Computed values

With B3LYP-D4/C-PCM, we obtain for the second transition state in the aqueous cleavage of the Mo-O bond of MoO2(OH)-OMoO2OH (a cluster model of MoO3) by H3PO4 (no further explicit waters, etchant at 1 mol/L, a path on which the metal first binds the new group; at this point: H transfer) a molybdenum–oxygen separation along the bond to the leaving group of 2.166 Å and a magnitude of the unstable-mode frequency of 609 cm-1.
With ωB97X-D3(BJ), we obtain for gaseous MoO2H(iPr-amd)⁻ (doublet, anion of: (N,N'-diisopropylacetamidinato)hydridodioxomolybdenum) a r(Mo-O) (center to ligand) of 1.722 Å, a r(Mo-H) (center to ligand) of 1.725 Å, a length of the shortest bond between central Mo and ligand N of 2.257 Å, a longest Mo–N distance from the central atom to a ligand of 2.279 Å, a minimum H-Mo-N angle of 90 ° and a maximum H–Mo–N valence angle of 91 °.